First-principles data

r²SCAN predicts that Hf3Cr2In3 (Immm) (spins alternating (001) planes) has a total magnetic moment per atom of 0.00 μ_B/atom.

PBEsol+SOC gives CaNiO<sub>2</sub> (#123) (under an applied pressure of 8 GPa) (remark: doubtful) a total magnetic moment per atom of 0.10 μ_B/atom.

HSE03 gives Ca<sub>2</sub>CeIr (#63) a total magnetic moment per atom of 0.26 μ_B/atom.

HSE06 gives MnGeSe4 (P2/m) (spins alternating (010) planes) a total magnetic moment per atom of 0.00 μ_B/atom.